Simulation summary

HSE06 hybrid DFT run on TaTi5 (#189), -1.2% uniaxial strain parallel to [0001] finished: N(E) within ~0.2 eV of EF = 0.913 states/eV per atom, energy relative to the unstrained structure = 1.599 meV atom⁻¹, stress along the uniaxial loading direction (positive for tension) = -2.551 GPa
PET-MAD-S 1.6 (machine-learned potential) run on TiAgF6 (Fm-3m) (remark: without LO-TO splitting) finished: highest optical phonon frequency at Γ = 652 cm^-1
DFT (PBEsol) run on Al5PSb4 (#160) finished: volume per atom = 27.4 Å³ per atom
HSE06 hybrid DFT run on rutile VO2, uniaxially strained by -2.25% along [110], zero transverse strain finished: magnetization M = 0.33 μ_B/atom
HSE06 hybrid DFT run on GeSe2 (#122), pressurized to 2 GPa finished: theoretical smallest valence-to-conduction band gap at the same k-point = 2.734 eV, hole effective mass mh* harmonically averaged over directions = 0.421 m₀ [experiment: GeSe2 (P21/c) at ambient pressure: band gap = 2.5 eV (crystalline)]
r2SCAN+rVV10 run on HfSeTe (#156) finished: volume per atom = 28.1 Å³ per atom
optB86b-vdW run on NiSr2O3F (#129) (remark: doubtful: it includes the strain energy of another functional's geometry) finished: formation energy per atom = -2.57 eV/atom
SevenNet-l3i5 (machine-learned potential) run on TaGd6O12 (#148) finished: formation energy per atom = -3.32 eV/atom
DFT-LDA run on Sn6Cu3Ag2Pd (#156) finished: N(E) within ~0.4 eV of EF = 0.372 states/eV per atom
HSE06 hybrid DFT run on AgAlMo8Nb4Ti2 (#12), -0.8% uniaxial strain parallel to [100] finished: volume per atom = 16.0 Å³ per atom
DFT-LDA run on NiMn2Si (#139) finished: magnetization M = 0.75 μ_B/atom
mBEEF run on MoVSiC3 (#156) finished: magnetization M = 0.09 μ_B/atom